First-principles data

1. Si(111), with one CH3 on each top Si atom, etch step (*Si)3Si(CH3) + HF(g) → (*Si)2SiF(CH3) + *SiH (HF breaking the Si-Si back bond), 1.15 nm² cell: HSE06-D3(BJ)//r2SCAN+rVV10 with a ωB97M-V cluster correction (remark: not checked against measurements) energy of adsorption before reaction (negative = favourable) -0.12 eV, product energy relative to the separated reactants 0.08 eV
2. amorphous SiO2 with an areal OH density of 4.1 groups/nm², reaction O-SiHMe2* + H2O → O-SiMe2(OH)* + H2 (co-reactant's ligand exchange; following O-H* + SiH2Me2 → O-SiHMe2* + H2; the grafted Si is bonded to one O of the surface), cell cross-section 1.45 nm² parallel to the surface: r2SCAN+rVV10 (remark: not checked against measurements; one patch of a glass that a learned potential made) ΔE_ads before reaction (negative if bound) -0.52 eV, overall reaction energy, from separated reactants to separated products -1.35 eV, E_rxn at the most stable site found (separated products vs. separated reactants) -1.40 eV, E(adsorbed products) − E(separated reactants), before desorption -1.39 eV, energy cost of desorbing the gaseous product from the surface 0.04 eV
3. H-terminated Ge(110), reaction Si2H6(g) + H* → SiH3* + SiH4(g) (exchange with a surface group; the molecule's Si atom gives one of its own H atoms to the leaving group, and takes the surface's) at a surface Ge atom, cell cross-section 1.36 nm² parallel to the surface: HSE06-D3(BJ)//r2SCAN+rVV10 (remark: not checked against measurements) ΔE_ads before reaction (negative if bound) -0.36 eV, overall reaction energy, from separated reactants to separated products -0.44 eV, E(adsorbed products) − E(separated reactants), before desorption -0.67 eV, energy cost of desorbing the gaseous product from the surface 0.22 eV
4. otherwise H-covered Si(001) with a (2×1) reconstruction, reaction C2H2(g) → C2H2* (addition to dangling bonds; one C atom bonds to each site) at the two atoms of one dimer (bare Ge and bare Ge), cell cross-section 2.36 nm² parallel to the surface: rev-vdW-DF2//r2SCAN+rVV10 (remark: not checked against measurements) ΔE_ads before reaction (negative if bound) -0.45 eV, reaction energy from separated reactants to product -1.86 eV